NiTe (R3m), sheet, 2 layers
functional: rVV10
electron work function: 4.73 eV

Co-Pt-Ni compound Co4PtNi8 (C2/m)
functional: DFT (r2SCAN)
atomic volume: 11.0 Å³ per atom

barium gallium oxide BaGa4O7 (C2/c), substitutional N on the O site (site 3 of 4), substitution level 1/14
functional: GAM
total spin moment ms of the cell: 0.999 μ_B
maximum spin magnetic moment on a single atom: 0.617 μ_B

Mn2GeI6 (P-31m), neutral Mn vacancy, 27-atom cell
functional: rVV10
remark: not the ground state
total spin moment ms of the cell: 23 μ_B
maximum spin magnetic moment on a single atom: 4.403 μ_B

Cu-Zn compound Cu6Zn (R-3), substitutional Li on the Zn site, substitution level 1/4
functional: DFT (LDA)
near-Fermi-level density of states (DOS, window half-width ≈ 0.4 eV): 0.292 states/eV per atom

Ba-Mg-Ga compound BaMgGa3 (I-4m2)
functional: DFT (r2SCAN)
softest optical mode frequency at q = 0 (negative if unstable): 82.38 cm-1

SbAsO3, sheet
functional: HISS
valence band maximum below the vacuum level: 7.07 eV

Al2BP2As (P3m1)
functional: TM
electron effective mass m*: 0.35 m_0

Mg-Hf-Zn compound MgHfZn11 (P-1)
functional: HISS
near-Fermi-level density of states (DOS, window half-width ≈ 0.4 eV): 0.184 states/eV per atom

Sc4AsTe4 (C2/m), neutral Te vacancy (5-fold site), calculated in a cell of 27 atoms
functional: MGGAC
near-Fermi-level density of states (DOS, window half-width ≈ 0.4 eV): 0.420 states/eV per atom

pyrite-type MgO2, substitutional Ca on the Mg site, substitution level 1/16
functional: r2SCAN+D3(BJ)-ATM
substitution energy E_sub: -0.22 eV

CaBSi (P-6m2)
functional: hybrid DFT (HSE06)
near-Fermi-level density of states (DOS, window half-width ≈ 0.4 eV): 0.257 states/eV per atom

Nb-Ir-Co compound NbIrCo2 (P4/mmm), neutral Co vacancy, calculated in a cell of 32 atoms
functional: BLYP
near-Fermi-level density of states (DOS, window half-width ≈ 0.4 eV): 0.953 states/eV per atom

Hf5ZrCO2 (Cm)
functional: DFT (r2SCAN)
compression modulus: 178 GPa

Ti4RuNi3Si4 (Pm), neutral Ru-on-Ti antisite (site 1 of 4), 24-atom cell
functional: DFT (r2SCAN)
mean outward NN displacement Δr around the defect: -0.022 Å
largest atomic shift in the host crystal: 0.079 Å

Ag2CdSiSTe3 (P1)
functional: hybrid DFT (HSE06)
length of lattice vector a: 7.499 Å
lattice parameter b: 7.522 Å
c lattice constant: 8.709 Å
ρ: 5.482 g/cc
average distance from each atom to its closest neighbor: 2.465 Å
average distance from S to the nearest atom: 2.142 Å

Mo3S3SeTe2 (Cm), neutral Te antisite on the S site (site 1 of 2), calculated in a cell of 36 atoms
functional: HSE06+D3(BJ)
calculated largest gap near EF: 1.144 eV
calculated electronic gap between occupied and empty levels: 1.144 eV

Mn3Pd4In (I4/mmm), Cd substituting for In, 1 in 4
functional: DFT-PBEsol
substitution energy E_sub: 0.38 eV

ordered Hf1.5Ti0.5Ru (Amm2)
functional: DFT (r2SCAN)
atomic volume: 17.6 Å³ per atom

tantalum nickel silicide TaNiSi (Pnma), (100) surface plane, 9.2 Å thick film
functional: DFT-PBEsol
electron work function: 4.91 eV

Mg-Mn compound Mg13Mn (C2/m)
functional: DFT (LDA)
remark: not the ground state
net magnetization: 0.21 μB per atom

molybdenum platinum silicide MoPt2Si3 (Pmc21)
functional: MACE-MPA-0 (machine-learned potential)
E_f: -0.60 eV atom⁻¹

CaPdBN (P4/nmm)
functional: DFT (r2SCAN)
length of lattice vector a: 3.767 Å
c lattice constant: 7.593 Å
measured: a = 3.774, c = 7.609 Å (tetragonal)

Nb-Ni compound NbNi4 (Imma), (001) surface plane, 6.1 Å thick film
functional: MGGAC
near-Fermi-level density of states (DOS, window half-width ≈ 0.2 eV): 1.119 states/eV per atom